{"formula": "helium–molybdenum neutral-atom pair in isolation", "case": "lowest electronic state identified", "xc": "scalar-relativistic r2SCAN", "HOMO energy at 2.2 Å [eV]": -4.20, "HOMO energy at 2.4 Å [eV]": -4.40, "HOMO energy at 2.6 Å [eV]": -4.54, "HOMO energy at 2.8 Å [eV]": -4.64, "HOMO energy at 3 Å [eV]": -4.71}
{"formula": "aluminum–potassium neutral-atom pair in isolation", "case": "lowest electronic state identified", "xc": "scalar-relativistic r2SCAN", "HOMO energy at 0.125 Å [eV]": -3.83, "HOMO energy at 0.15 Å [eV]": -3.22, "HOMO energy at 0.2 Å [eV]": -1.99, "HOMO energy at 0.25 Å [eV]": -5.42, "HOMO energy at 0.3 Å [eV]": -6.84, "HOMO energy at 0.35 Å [eV]": -7.07}
{"formula": "an isolated pair of neutral B and Tl atoms", "case": "lowest electronic state found", "xc": "scalar-relativistic r2SCAN", "HOMO energy at 1.1 Å [eV]": -5.89, "HOMO energy at 1.2 Å [eV]": -5.90, "HOMO energy at 1.3 Å [eV]": -5.86, "HOMO energy at 1.4 Å [eV]": -5.78, "HOMO energy at 1.5 Å [eV]": -5.67, "HOMO energy at 1.6 Å [eV]": -5.53}
{"formula": "molybdenum–tellurium neutral-atom pair in isolation", "case": "lowest electronic state identified", "xc": "scalar-relativistic r2SCAN", "HOMO energy at 0.8 Å [eV]": -4.14, "HOMO energy at 0.9 Å [eV]": -4.14, "HOMO energy at 1 Å [eV]": -3.86, "HOMO energy at 1.1 Å [eV]": -3.91, "HOMO energy at 1.2 Å [eV]": -3.98, "HOMO energy at 1.3 Å [eV]": -3.92}